Computed values

In0.5Ga0.5As(110) with an overlayer of Al2O3, As dangling bond (backed by two Ga and one In) with added F (charge -2; 1.7 Å into the In0.5Ga0.5As from the interface; nearest its centre are Ga at 1.5 Å, As at 1.6 Å and F at 1.6 Å) in a stack; PBEsol on HSE06 geometries (remark: atoms' shifts narrowly missed their lab check; one small model of the interface; the alloy is an ordered stand-in; the passivant doesn't stay bonded at the defect; the defect has rebonded away from its first site); defect-induced O 1s core-level binding-energy shift without final-state effects, for an individual atom 4.2 Å from the defect centre -0.58 eV; defect-induced O 1s core-level binding-energy shift without final-state effects, for an individual atom 4.5 Å from the defect centre -0.78 eV; defect-induced As 3d core-level binding-energy shift without final-state effects, for an individual atom 4.5 Å from the defect centre -0.45 eV; defect-induced Al 2p core-level binding-energy shift without final-state effects, for an individual atom 4.6 Å from the defect centre -1.23 eV; defect-induced O 1s core-level binding-energy shift without final-state effects, for an individual atom 4.9 Å from the defect centre -0.69 eV
Si(001)/SiO2/Hf0.5Zr0.5O2 stack, O vacancy (charge +2; 2.3 Å into the amorphous SiO2 from the SiO2/Hf0.5Zr0.5O2 interface nearest the channel's lower face; nearest its centre are O at 2.6 Å, Si at 2.9 Å and O at 3.0 Å) in a stack; PBEsol on HSE06 geometries (remark: atoms' shifts narrowly missed their lab check; one small model of the interface; includes a wider rearrangement of the stack; atoms move off their sites); defect-induced O 1s core-level binding-energy shift without final-state effects, for an individual atom 2.6 Å from the defect centre 0.67 eV; defect-induced Si 2p core-level binding-energy shift without final-state effects, for an individual atom 2.9 Å from the defect centre 0.69 eV; defect-induced initial-state O 1s binding-energy shift for one atom 3.0 Å from the defect center (lower-valued of 2 site types at that distance) -0.19 eV; initial-state O 1s BE shift due to the defect for the atom with the higher of 2 distinct values 3.0 Å from its center 0.57 eV; defect-induced O 1s core-level binding-energy shift without final-state effects, for an individual atom 3.1 Å from the defect centre -0.16 eV; defect-induced O 1s core-level binding-energy shift without final-state effects, for an individual atom 3.2 Å from the defect centre 0.21 eV
bilayer of a-Al2O3 on top of a-InGa3Zn2O8, interstitial O (charge 0; 0.9 Å into the amorphous InGa3Zn2O8 from the interface; nearest its centre are O at 0.0 Å, O at 1.5 Å and Al at 1.9 Å) in a stack; PBEsol on HSE06 geometries (remark: atoms' shifts narrowly missed their lab check; one small model of the interface); defect-induced O 1s core-level binding-energy shift without final-state effects, for an individual atom 1.5 Å from the defect centre 2.11 eV; defect-induced Al 2p core-level binding-energy shift without final-state effects, for an individual atom 1.9 Å from the defect centre 0.20 eV; defect-induced Ga 2p core-level binding-energy shift without final-state effects, for an individual atom 2.1 Å from the defect centre 0.02 eV; defect-induced O 1s core-level binding-energy shift without final-state effects, for an individual atom 2.6 Å from the defect centre -0.06 eV; defect-induced Ga 2p core-level binding-energy shift without final-state effects, for an individual atom 2.6 Å from the defect centre 0.03 eV; defect-induced O 1s core-level binding-energy shift without final-state effects, for an individual atom 2.7 Å from the defect centre -0.10 eV
SiO2/Si(001) interface, O dangling bond (backed by one Si) with added CH3 (charge 0; 4.8 Å into the amorphous SiO2 from the interface; nearest its centre are C at 0.1 Å, H at 1.1 Å and H at 1.1 Å) in a stack; PBEsol on HSE06 geometries (remark: atoms' shifts narrowly missed their lab check; one small model of the interface); defect-induced O 1s core-level binding-energy shift without final-state effects, for an individual atom 3.8 Å from the defect centre 0.11 eV; defect-induced initial-state O 1s binding-energy shift averaged over 2 atoms 3.9 Å from the defect center 0.07 eV; defect-induced initial-state Si 2p binding-energy shift averaged over 2 atoms 4.1 Å from the defect center 0.10 eV; defect-induced O 1s core-level binding-energy shift without final-state effects, for an individual atom 4.1 Å from the defect centre -0.38 eV; defect-induced Si 2p core-level binding-energy shift without final-state effects, for an individual atom 4.3 Å from the defect centre -0.13 eV